Simulation summary

silicon-nitrogen-oxygen glass (36.4 at.% Si, 18.2 at.% N and 45.5 at.% O), C substituting for N / DFT-HSE06 (remark: this method missed its lab check in oxides; a learned potential made the glass; HSE06 spreads holes too much in silica; only 3 of 6 sites gave a value; often inside a band) / standard deviation over sites of the vertical level above valence band (charge 0 to +1): 0.03 eV